DFT results

indium bismuth selenide In5BiSe [P21/m] / r2SCAN+rVV10 / formation energy -0.15 eV/atom
scandium tin oxide Sc2SnO5 [C2/c], without spin polarization / r2SCAN+rVV10 / formation energy -3.14 eV/atom